Calculated properties

With PBEsol, we obtain for CaMgRh2Ge2 [P-3m1] (remark: without LO-TO splitting) a top zone-centre optical mode of 335 1/cm.
With MS-PBEl, we obtain for Ti4C2SbAs [P-6m2] a cell volume per atom of 14.1 Å^3/atom.
Calculations on orthorhombic MnNb2Ta [Immm] with PBEsol yield a DOS near EF (about ±0.2 eV) of 0.627 states/eV per atom and a mean carrier speed at the Fermi energy of 5.177 10⁵ m/s.
Calculations on FePdPt2 [P4/mmm] (+0.75% uniaxial strain along [110]) with LDA yield a total magnetic moment per atom of 1.04 μB/atom.
Calculations on V2NAs [P63/mmc] with LDA yield a cell volume per atom of 11.1 Å^3/atom.
With HSE06+D3(BJ), we obtain for Cd3InAlS6 [R3m] a calculated direct band gap of 0.519 eV and a hole effective mass (harmonic mean over directions) of 0.428 m_e.
Calculations on tetragonal lanthanum vanadate with r²SCAN yield a frequency of the lowest Γ-point optical mode (negative values denote imaginary frequencies) of 83.55 1/cm.
Calculations on monoclinic Ti2Sc2O7 [C2/m] with SevenNet-0+D3(BJ) (machine-learned potential) yield a cell volume per atom of 13.2 Å^3/atom.